First-principles data

According to PET-OMat-S (machine-learned potential), the (001) surface of Pb2SeTe (P-1) (7.3 Å film) has a surface energy γ of 0.33 J/m².
At the MACE-MPA-0 (machine-learned potential) level, a (110)-oriented surface of B2 VMn (4.1 Å thick) shows a surface energy γ of 2.54 J/m².
At the PBEsol level, a (11-20)-oriented surface of rhombohedral ordered ZnS0.6Se0.4 (R3m, #160) (7.7 Å thick) shows a surface energy γ of 0.42 J/m².
According to PBE+D3, the (11-20) surface of Mg2ZnO3 (P-3m1) (6.0 Å film) (remark: doubtful: it includes the strain energy of another functional's geometry) has a surface energy γ of 2.28 J/m².
At the SCAN level, a (10-10)-oriented surface of wurtzite magnesium telluride (7.9 Å thick) (remark: doubtful: it includes the strain energy of another functional's geometry) shows a surface energy γ of 0.35 J/m².
According to revPBE, a (110)-oriented surface of L10 PtZn (10.2 Å thick) (remark: doubtful: it includes the strain energy of another functional's geometry) has a surface energy γ of 1.48 J/m².
According to LDA, a (010)-oriented surface of orthorhombic indium monosulfide (10.7 Å thick) (remark: doubtful: it includes the strain energy of another functional's geometry) has a surface energy γ of 0.88 J/m².
According to r2SCAN, a (010)-oriented surface of monoclinic ordered Cd0.75Zn0.25O (C2/m, #12) (4.9 Å thick) has a surface energy γ of 1.51 J/m².